Calculated properties

* Au4Mg4Sc3 in Immm: r2SCAN meta-GGA (remark: metallic, and in good metals electrons carry most of the heat) ratio of bulk to shear moduli (K/G) 2.67, longitudinal speed of sound 4.02 km/s, transverse sound velocity 2.01 km/s, mean sound speed 2.25 km/s, Θ_D 246 K, lower limit of lattice thermal conductivity 0.60 W/mK
* Cr4Nb5Ru in P4/mmm: r2SCAN meta-GGA (remark: metallic, and in good metals electrons carry most of the heat) ratio of bulk to shear moduli (K/G) 3.09, longitudinal speed of sound 5.78 km/s, transverse sound velocity 2.75 km/s, mean sound speed 3.09 km/s, Θ_D 373 K, lower limit of lattice thermal conductivity 1.0 W/mK
* Eu6TeO12 in R-3: r2SCAN meta-GGA ratio of bulk to shear moduli (K/G) 2.12, longitudinal speed of sound 5.51 km/s, transverse sound velocity 2.96 km/s, mean sound speed 3.31 km/s, Θ_D 405 K, lower limit of lattice thermal conductivity 1.1 W/mK
* ZrPtSi2 in Cmcm: r2SCAN meta-GGA (remark: metallic, and in good metals electrons carry most of the heat) ratio of bulk to shear moduli (K/G) 2.15, longitudinal speed of sound 5.62 km/s, transverse sound velocity 3.01 km/s, mean sound speed 3.36 km/s, Θ_D 394 K, lower limit of lattice thermal conductivity 1.0 W/mK
* InTe2Y in R3m: r2SCAN+rVV10 ratio of bulk to shear moduli (K/G) 1.80, longitudinal speed of sound 3.20 km/s, transverse sound velocity 1.81 km/s, mean sound speed 2.01 km/s, Θ_D 185 K, lower limit of lattice thermal conductivity 0.36 W/mK
* Na3BN2 in P21/c: r2SCAN meta-GGA ratio of bulk to shear moduli (K/G) 2.01, longitudinal speed of sound 6.23 km/s, transverse sound velocity 3.41 km/s, mean sound speed 3.80 km/s, Θ_D 474 K, lower limit of lattice thermal conductivity 1.3 W/mK
* Pt4Cu5 in I4/mmm: r2SCAN meta-GGA (remark: metallic, and in good metals electrons carry most of the heat) ratio of bulk to shear moduli (K/G) 3.27, longitudinal speed of sound 4.40 km/s, transverse sound velocity 2.05 km/s, mean sound speed 2.31 km/s, Θ_D 291 K, lower limit of lattice thermal conductivity 0.84 W/mK
* AgAu4 in I4/m: r2SCAN meta-GGA (remark: metallic, and in good metals electrons carry most of the heat) ratio of bulk to shear moduli (K/G) 5.99, longitudinal speed of sound 3.20 km/s, transverse sound velocity 1.18 km/s, mean sound speed 1.34 km/s, Θ_D 154 K, lower limit of lattice thermal conductivity 0.46 W/mK